Formula, System, Method, Remark, Result
"thermal ALD of Ru on Ru(0001) from RuO4, then chd", "doses: 10 Pa for 2 s then 100 Pa for 10 s, with 5 s purges, chd: 1,3-cyclohexadiene", a mean-field microkinetic model on optB88-vdW//rev-vdW-DF2 (worse than guessing on published processes), "this model missed its lab check; no growth of Ru, with solid RuO2 favoured; that may be false, as this functional puts deposition too far uphill; not yet steady", net areal density of Ru atoms added per cycle at 100 °C 0.00 atoms/nm²
"thermal ALD of RuSi on Ru/Si-terminated CsCl-type RuSi(110) from RuCl4, then SiH2Cl2", "doses: 10 Pa for 2 s then 100 Pa for 10 s, with 5 s purges", a mean-field microkinetic model on RPBE//rev-vdW-DF2 (worse than guessing on published processes), "this model missed its lab check; growth from the precursor alone may be false; some by-products' volatility is assumed; self-limited growth, off the film's composition", net areal density of Ru atoms added per cycle at 100 °C 3.3 atoms/nm²; net areal density of Si atoms added per cycle at 100 °C 4.9 atoms/nm²